First-principles data

(10-10) Bi1 Cu3 Sn2 surface (P63/mmc, hexagonal), 3.6-Å-thick slab / HISS / density of states within about 0.2 eV of the Fermi level 0.427 states/eV per atom
(110) rock-salt GaTe surface, 10.2-Å-thick slab / DFT (PBEsol) / density of states within about 0.2 eV of the Fermi level 0.441 states/eV per atom
Ag4 Al3, (100) thin film, ~11 Å thick ({211} of the parent cubic lattice), outermost Ag replaced by Hg / DFT (r2SCAN) (remark: doubtful) / density of states within about 0.2 eV of the Fermi level 0.249 states/eV per atom
ScAu2AgGa2 (P-3m1), (11-20) surface, 8.9 Å film / DFT-LDA / density of states within about 0.2 eV of the Fermi level 0.545 states/eV per atom
(001) Ca1 F6 In1 surface (Fm-3m, cubic), 8.6-Å-thick slab / vdW-DF3-opt1 / density of states within about 0.2 eV of the Fermi level 2.280 states/eV per atom
Co2 Ni4 Pd1 (R3m, rhombohedral) / DFT (r2SCAN) / density of states within about 0.2 eV of the Fermi level 1.072 states/eV per atom / spin polarisation near the Fermi level -72.86 % / largest spin moment on one atom 1.936 μB
Ca1 Te3 Y2, (010) thin film, thickness ~9 Å, Sr replacing the outermost Ca atoms / DFT (r2SCAN) / density of states within about 0.2 eV of the Fermi level 0.449 states/eV per atom
(010) Co1 Mo1 Ni2 Si5 surface (Imm2, orthorhombic), 5.7-Å-thick slab / DFT (PBEsol) / density of states within about 0.2 eV of the Fermi level 0.471 states/eV per atom
Co1 Ge2 La1, (001) thin film, thickness ~8 Å, Fe replacing the outermost Co atoms / DFT (r2SCAN) (remark: doubtful) / density of states within about 0.2 eV of the Fermi level 0.503 states/eV per atom / spin polarisation near the Fermi level 2.14 % / largest spin moment on one atom 2.846 μB
(010) Hf1 Pd4 Pt3 surface (Immm, orthorhombic), 9.9-Å-thick slab / r²SCAN+SOC / density of states within about 0.2 eV of the Fermi level 0.788 states/eV per atom
(110) Fe5 Ni1 Pt4 surface (Pmmm, orthorhombic), 8.6-Å-thick slab / hybrid DFT (HSE06) / density of states within about 0.2 eV of the Fermi level 0.247 states/eV per atom / spin polarisation near the Fermi level -19.39 % / largest spin moment on one atom 3.619 μB
(100) Cu2 La1 P2 surface (I4/mmm, tetragonal), 5.8-Å-thick slab / r²SCAN+SOC / density of states within about 0.2 eV of the Fermi level 0.497 states/eV per atom